## Mn4Pd9In3 (I4/mmm)
r2SCAN results
ΔH<sub>f</sub>: -0.52 eV atom⁻¹

## monoclinic MoSr<sub>3</sub>O<sub>6</sub> (P2<sub>1</sub>/c, No. 14)
r2SCAN results
ΔH<sub>f</sub>: -2.87 eV atom⁻¹

## Ti3WGe4Sb4 (P4mm)
r2SCAN results
ΔH<sub>f</sub>: -0.30 eV atom⁻¹

## Mg2Cd8Be10Se15S5 (Pc)
r²SCAN+rVV10 results
ΔH<sub>f</sub>: -0.93 eV atom⁻¹

## tetragonal GdAsO<sub>4</sub> (I4<sub>1</sub>/amd, No. 141)
r2SCAN results
ΔH<sub>f</sub>: -2.57 eV atom⁻¹

## cubic Be<sub>3</sub>Cd<sub>4</sub>Si<sub>3</sub>O<sub>12</sub>Se (P-43n, No. 218)
r2SCAN results
ΔH<sub>f</sub>: -2.41 eV atom⁻¹

## orthorhombic GaBe<sub>2</sub>Ge<sub>2</sub>N<sub>5</sub> (Cmc2<sub>1</sub>, No. 36)
HSEsol results
ΔH<sub>f</sub>: -0.73 eV atom⁻¹

## rhombohedral HfP<sub>2</sub>S<sub>6</sub> (R3, No. 146)
r2SCAN results
ΔH<sub>f</sub>: -0.79 eV atom⁻¹

## YThRu2 (Amm2)
r2SCAN results
ΔH<sub>f</sub>: -0.30 eV atom⁻¹

## tetragonal MgAg<sub>2</sub>SiTe<sub>4</sub> (I-4, No. 82)
r²SCAN+rVV10 results
ΔH<sub>f</sub>: -0.31 eV atom⁻¹

## CuReO4 (P2/c)
r2SCAN results
ΔH<sub>f</sub>: -1.44 eV atom⁻¹

## cubic Co<sub>2</sub>MnW (Fm-3m, No. 225)
r2SCAN results
ΔH<sub>f</sub>: -0.07 eV atom⁻¹